Computed values

| crystal | case | functional | remark | result |
|---|---|---|---|---|
| gaseous benzotriazole | N atom (bonded to N and C), isolated-molecule calculation | r2SCAN ΔSCF on r2SCAN+rVV10 geometries | - | N 1s core ionization energy (vacuum-level reference, calibrated using one measured peak) 405.18 eV; N 1s core-level shift with respect to N bound to 3 H atoms in gaseous NH3 -0.34 eV; initial-state N 1s chemical shift referenced to N bonded to 3 H atoms in the free NH3 molecule 1.36 eV; final-state effect on the N 1s core-electron binding energy shift from N bonded to 3 H in gaseous NH3 -1.70 eV |
| boron-doped wurtzite GaN (8.33% of cation sites) | (0001)-oriented film at +2% biaxial strain, single Ga44B4N48 special quasirandom structure, lowest unconstrained polarization-switching path found for 48 formula units | r2SCAN+rVV10 | not checked against measurements | switching barrier Eb 106.3 meV per formula unit |
| clean Mo(110) surface | MoCl5 adsorbed on a full inhibitor layer of butylphosphonic acid (bound by BuPO3H2 → PC4H10O3* + ½ H2; 5.9 per nm²), less one molecule per cell,, surface cell area 1.54 nm², p = 10 Pa | transition-state theory on optB88-vdW//r2SCAN+rVV10 | not checked against measurements; each molecule is taken to wait as the bound ion; the adsorbed precursor is ionized, so this holds only at about one per cell; the reference layer relaxed to a lower form; with estimated vibrations | log10 of the equilibrium fractional coverage of the molecular (non-dissociated) precursor state at 400 °C, ignoring its reactions 0.0 |
| one Ag atom on free-standing monolayer 1H-MoS2 with two neighbouring S vacancies in the upper face | at the transition state for passing through | r2SCAN+rVV10 | - | energy penalty for distorting the sheet 5.34 eV |